First-principles data

compound & space group & system & theory & remark & result \\
\hline
clean ruthenium (0001) surface & - & reaction iPrOH → OiPr* + H* (by O-H scission; iPrOH = isopropanol), supercell area 1.01 nm², p_gas = 10 Pa & transition-state theory on rev-vdW-DF2//r2SCAN+rVV10 & this method missed its lab check on sticking probabilities; with estimated vibrations & k_B T² d ln k/dT for the reaction from the adsorbed state at 250 °C 0.47 eV; log10(k/s⁻¹) from the adsorbed state at 250 °C 8.2; base-10 logarithm of the reverse rate coefficient in s⁻¹ at 250 °C 0.6; log10 of the reactive sticking coefficient at 250 °C -0.7 \\
gaseous InMe2(SiMe3)⁺ & - & doublet, cation of: dimethyl(trimethylsilyl)indium & ωB97X-D3(BJ) & - & In partial atomic charge (Hirshfeld) 0.67 e; q_Hirshfeld per Me ligand -0.04 e; Hirshfeld charge on the trimethylsilyl ligand 0.42 e; Hirshfeld atomic spin population of indium 0.27; Hirshfeld spin population of each methyl group bound to the central atom 0.08; Hirshfeld spin population on the trimethylsilyl ligand 0.57 \\
cubic calcium fluoride & Fm3̄m, cubic & zirconium at the calcium position & r2SCAN with HSE06 band edges & - & no-phonon line energy for hole trapping by the defect in charge state +1 6.10 eV; lattice relaxation energy for hole capture by the +1 charge state 1.48 eV; mean energy of the phonons coupled to hole capture by a centre of charge +1 56 meV; Huang–Rhys factor S (lower bound, hole capture, q = +1) 26.6; crossing-point barrier for nonradiative multiphonon hole capture by the center in charge state +1 3.61 eV; luminescence band width at room temperature for capture of a hole by the defect with charge +1 0.76 eV \\
Si* + MoCl₅* → SiCl* + MoCl₄* on Si-terminated tetragonal MoSi₂(112) & - & - & optB88-vdW//rev-vdW-DF2 & this method puts whole depositions too far uphill; the surface itself rearranges & Δ_rE for separately adsorbed species 0.03 eV \\
gas-phase reaction Lu(OEt)3 → Lu(OEt)2 + OEt & - & - & a collision-limit estimate on ωB97M-V//PBE0-D3(BJ) & not checked against measurements & upper bound on log10(k∞/s⁻¹) at 200 °C -30.9; upper bound on log10(k∞/s⁻¹) at 300 °C -22.3; upper bound on log10(k∞/s⁻¹) at 400 °C -16.2 \\
F-terminated m-HfO₂(1̄11) (18.3 F nm⁻²) & - & reaction Hf* + 4 F* + 2 Ga(NMe2)3(g) → Hf vacancy + HfF2(NMe2)2(g) + 2 GaF(NMe2)2(g) at a top Hf atom (originally bonded to already come out onto the surface, 6.3 Å from its site, and has 6 F), reconstructed surface, 1.31 nm² cell & r2SCAN+rVV10 & this method missed its lab check on which materials etch; the surface has many rebuilt forms, and lower ones may exist; the surface is metastable, as it has a lower form & total reaction energy per atom removed 3.64 eV \\
amorphous SiO₂ with 4.1×10¹⁴ OH/cm² & - & reaction OH* + CF3COOH → O2CCF3* + H2O (surface group's replacement), lateral cell area of 1.45 nm² & r2SCAN+rVV10 & one patch of a glass that a learned potential made & bond distance of the new Si-O bond in the product state 1.68 Å \\
amorphous In-Ga-Sn-O (In:Ga:Sn = 1:1:1) & - & - & TASK & a learned potential made the glass; not checked against measurements & mean conduction-band effective mass 0.280 m0 \\
Zn ad-cluster of 5 atoms on W(110) & - & no chemical reaction with the support & r2SCAN+rVV10 & this method missed its lab check & energy of the heaped or upright form less the flat-lying form 1.08 eV \\
aqueous cleavage of the Si-Si bond of Si(AsH2)(SiH3)(OH)-SiH3 (a cluster model of silicon with arsenic) by F⁻ & - & 3 added explicit waters, c(etchant) = 1 mol/L, along the associative path & LC-ωPBE-D3(BJ)/SMD//B3LYP-D4 & this method missed its lab check; the change with temperature is unreliable & log10 k (Eyring, per bond, k in s⁻¹, 80 °C, 1 M etchant) -2.2 \\
gaseous HfF4(OH2)⁺ & - & doublet, in loosely held pieces, cation of: aquatetrafluorohafnium & ωB97X-D3(BJ) & DFT may falsely share the charge between the ion's pieces & zero-point energy 0.732 eV; lowest vibrational frequency in the harmonic approximation 25 cm^-1; highest normal-mode frequency (harmonic) 3589 cm^-1 \\
amorphous In-Ga-Zn-O (In:Ga:Zn = 1:2:1) & - & Zn atom (neighbours O at 1.90 and 1.90 Å; H at 1.61 Å; nearest metal Zn at 2.89 Å; 1.61 Å from the defect) at an O vacancy holding two H (charge 0; as two H on metals; the missing O was bonded to 1 Ga and 3 Zn; nearest metals Zn at 1.7 Å, Zn at 1.9 Å, Zn at 1.9 Å, Ga at 2.4 Å and In at 3.5 Å) & LAK on r2SCAN geometries & such values missed their lab check; a learned potential made the glass; includes a lasting rearrangement of the glass & QCC C_Q for Zn-67 50.1 MHz; electric field gradient asymmetry parameter 0.19 \\
HfCl₄/GaN(0001) with NH₂ and NH₃ on the top-layer Ga atoms in a 3:1 ratio & - & intact molecule, surface coverage 0.95 nm^-2 & r2SCAN+rVV10 & not checked against measurements; the slab has an unscreened polarization field & E_ad (negative values indicate attraction to the surface) -1.66 eV \\
cubic nickel monoaluminide & Pm3̄m, cubic & P bound to the Al vacancy, P coordination: 8 Ni + 6 Al, incl. E_f of the Al vacancy, μ_P from P2(g), μ_Al from elemental Al & DFT (r2SCAN) & not checked against measurements & solution energy E_sol excluding zero-point energy 0.22 eV; heat of solution with zero-point correction 0.24 eV \\
cleavage of the In–Sb bond by HCl in water for the InCl₂(H₂O)-SbH₂ cluster model of InSb & - & 1 M pre-complexed etchant, +3 explicit H2O, new metal-ligand bond forms first & LC-ωPBE-D3(BJ)/SMD//B3LYP-D4 & this method missed its lab check; the metal has fewer neighbors than in many solids, so may react far more easily than its film; the metal may hold too few waters; ωB97M-V's barriers on metals are below measured ones & overall free-energy barrier ΔG‡ (25 °C, largest climb from the reactants or any earlier minimum) 63.5 kJ mol⁻¹; log10 of the pseudo-first-order Eyring rate constant per bond in s⁻¹ at 25 °C and 1 mol/L preassociated etchant 1.7 \\
orthorhombic nickel monosilicide & Pnma, orthorhombic & native silicon interstitial & DFT (r2SCAN) & not checked against measurements; its lowest form is Si on Ni's site plus Ni interstitial & ΔV_m along a -0.9 Å^3; Vineyard attempt frequency along a 140 THz; modulus of the transition state's imaginary vibrational frequency for the jump along the a axis 4.5 THz \\
molecular O₂ at an interstitial site in a-InGaZnO₄ with a reduced density of 5.24 g/cm³ & - & next to a void, where at charge 0 it settles as molecular O₂ in the triplet state, one O lacking metal bonds and the other forming a 2.40 Å bond to Zn & DD-PBE0 & a learned potential made the glass; not checked against measurements, and a related check on crystals missed; one site in one model & effective Hubbard correlation energy U of the defect 0.44 eV \\
HfO₂(1̄11) (monoclinic, hydroxylated, 2.3 terminal OH nm⁻² + 2.3 bridging OH nm⁻²) & - & intact adsorbed B2H6, adsorbed at an areal density of 0.76/nm² & r2SCAN on r2SCAN+rVV10 geometries & at best metastable, as a reacted form is lower & change in vacuum level on adsorption (after minus before) -0.09 eV \\
gaseous In(SH)⁺ & - & doublet, cation of: (sulfanyl)indium & ωB97X-D3(BJ) & - & In partial atomic charge (Hirshfeld) 0.86 e; Hirshfeld partial charge of the hydrosulfido ligand 0.14 e; Hirshfeld atomic spin population of indium 0.50; Hirshfeld spin population on the sulfanyl ligand 0.50 \\
indium zinc oxide (amorphous, 2 In per 1 Zn) & - & Zn atom (bonded to 4 O; 3.80 Å from the defect) at an O vacancy holding two H (charge 0; as two H on metals; the missing O was bonded to 4 In; nearest metals In at 2.1 Å, In at 2.2 Å, In at 2.7 Å, In at 3.0 Å and In at 3.5 Å) & LAK on r2SCAN geometries & such values missed their lab check; a learned potential made the glass; the structure isn't a minimum in HSE06 & QCC C_Q for Zn-67 -15.2 MHz \\
gas-phase ion-pair formation e⁻ + MoOCl(NMe2) → MoCl(NMe2)⁺ + O⁻ + e⁻ & - & - & B2GP-PLYP-D3(BJ)//ωB97X-D3(BJ) & not checked against measurements; a ground state's spin is unsure & thermodynamic energy threshold E_thr at 0 K 12.24 eV \\
Al(N(CH₃)₂)2Cl → Al(N(CH₃)₂)2 + Cl (all species adsorbed, Al₃Ta(110), Al termination) & - & - & harmonic transition-state theory on r2SCAN+rVV10//rev-vdW-DF2 & the same calculation in rev-vdW-DF2 missed its lab check on barriers & log10 of the forward rate constant in s⁻¹ at 200 °C 5.8; log10 of the forward rate constant in s⁻¹ at 300 °C 7.1; log10 of the forward rate constant in s⁻¹ at 400 °C 8.0; log10 of the backward rate constant in site⁻¹ s⁻¹ at 300 °C and unit coverages 12.4; log10 of the reactive uptake coefficient per gas-surface collision at T = 300 °C 0.0 \\
pristine (001) facet of C54-type TiSi₂ & - & C atom (in C2H6N; bonded to 3 H and N; one of 2 alike) of reacted Ta(NMe2)5 (split into C8H24N4Ta (on Si and Ti) and C2H6N (on Ti)), adsorbed at an areal density of 0.64/nm² & r2SCAN ΔSCF on r2SCAN+rVV10 geometries & not checked against measurements; the thin slab distorts; the surface is metastable, as it has a lower form; other products may be lower & ΔE_B(C 1s) relative to C bound to 3 H and N in PDMAT vapor, vacuum-referenced by adding the adsorbate-free surface's work function -1.32 eV; initial-state part of the C 1s shift (relative to C bonded to 3 H and N in gaseous Ta(NMe2)5, after adding the adsorbate-free surface's work function) 0.61 eV; final-state (screening) part of the C 1s shift (relative to C bonded to 3 H and N in gaseous Ta(NMe2)5, after adding the adsorbate-free surface's work function) -1.93 eV \\
reactant complex (RC) for the ligand-exchange reaction PtF₆ + AlH₃ → PtHF₅ + AlH₂F in the gas phase & - & triplet electronic state & PW6B95-D3(BJ)//ωB97X-D3(BJ) & not checked against measurements; strong spin-orbit coupling is left out & 298 K enthalpy referenced to the isolated reactants -336.6 kJ mol⁻¹ \\